Simulation summary

When Cu incorporated on the Zn sublattice (4-fold site) in Co3Zn2O8 in P63mc (substituted fraction x = 1/4) is calculated with WC, the net magnetic moment of the simulation cell (spin only) is 7 Bohr magnetons and the highest spin magnetic moment among all atomic sites is 0.626 Bohr magnetons. We ran LDA on Sn substituting for P in cristobalite-type BPO4 in I-4 (1 in 5) and found that its net magnetic moment of the simulation cell (spin only) is 1 Bohr magnetons and its highest spin magnetic moment among all atomic sites is 0.095 Bohr magnetons. We ran r2SCAN on Ag incorporated on the Zn sublattice (site 3 of 3) in MgZn2O3 in Pmm2 (with 6.25% silver) and found that its net magnetic moment of the simulation cell (spin only) is 1 Bohr magnetons and its highest spin magnetic moment among all atomic sites is 0.279 Bohr magnetons. When Ga incorporated on the Si sublattice (site 4 of 5) in GeSi5N8 in Pm (with 20% gallium) is calculated with PBE, the net magnetic moment of the simulation cell (spin only) is 0.936 Bohr magnetons and the highest spin magnetic moment among all atomic sites is 0.310 Bohr magnetons.